Calculated properties

gaseous SiF2I2, name: difluorodiiodosilane; ωB97X-D3(BJ); ZPE correction 0.227 eV; lowest normal-mode frequency (harmonic) 84 cm-1; highest harmonic frequency 967 cm-1
gaseous IrCp(CO)(py), name: carbonyl(cyclopentadienyl)(pyridine)iridium; ωB97X-D3(BJ); ZPE correction 5.046 eV
gaseous GeF2Br2⁻, doublet, anion of: dibromodifluorogermane; ωB97X-D3(BJ); ZPE correction 0.149 eV; lowest normal-mode frequency (harmonic) 62 cm-1; highest harmonic frequency 641 cm-1
gaseous CF2Br⁻, singlet, anion of: bromodifluoromethyl radical; ωB97X-D3(BJ); ZPE correction 0.208 eV
gaseous SnMe2Et, name: ethyldimethyltin; ωB97X-D3(BJ); ZPE correction 3.726 eV
gaseous GaH2(OSiMe3), name: dihydrido(trimethylsiloxo)gallium; ωB97X-D3(BJ); ZPE correction 3.524 eV
gaseous SiH2I2⁻, doublet, anion of: diiodosilane; ωB97X-D3(BJ); ZPE correction 0.462 eV; lowest normal-mode frequency (harmonic) 86 cm-1; highest harmonic frequency 2188 cm-1
gaseous CuF(NH2)⁻, singlet, anion of: amidofluorocopper; ωB97X-D3(BJ); ZPE correction 0.692 eV; lowest normal-mode frequency (harmonic) 164 cm-1; highest harmonic frequency 3544 cm-1